Computed values

[r2SCAN meta-GGA] carbon at the Σ7 (213̄0)[0001] symmetric tilt grain boundary in hcp ruthenium, one solute per 0.61 nm² of GB, occupying the Ru site that is most compressed (remark: this method missed its lab check; the solute relaxes over 1 Å off that site): segregation energy relative to an interstitial site in bulk Ru (negative = favorable segregation) = -0.43 eV
[DFT (PBEsol)] polar orthorhombic (Pca21) ZrO2 with Sc on 12.5% of the cation sites and Nb on 12.5% of the cation sites, stress-free, one quasi-random Zr24Sc4Nb4O64 cell, uniform polarization reversal with the polar and spacer layers swapping roles (remark: the same calculation in r2SCAN+rVV10 missed its lab check; another path to the same state is lower; real films switch at far lower fields): E_c (intrinsic, max. path slope, forward) = 13.0 MV/cm, backward-switching intrinsic E_c, from the steepest gradient of the energy–polarization path = 12.9 MV/cm
[transition-state theory on ωB97M(2)//PBE0-D3(BJ)] gas-phase reaction Co(acac)3 + H2 → CoH(acac)2 + Hacac, acac: acetylacetonato (remark: not checked against measurements; oxidative addition wasn't searched): log10 of the rate per molecule in s⁻¹ at a co-reactant partial pressure of 100 Pa and 200 °C = -14.7, log10 of the rate per molecule in s⁻¹ at a co-reactant partial pressure of 100 Pa and 300 °C = -11.1, log10 of the rate per molecule in s⁻¹ at a co-reactant partial pressure of 100 Pa and 400 °C = -8.6
[HSE06//r2SCAN+rVV10] initially clean Si(100)-p(2×2) with buckled dimers after adsorption of 8.5 Cl atoms per nm², reaction HCl(g) → Cl(surface) + 1/2 H2(g), 1.18 nm² surface cell (remark: r2SCAN+rVV10 missed its lab check on metals; a rebuilt layer, which a real surface needn't reach): ΔE_r averaged over coverage from 0 to this value = -1.28 eV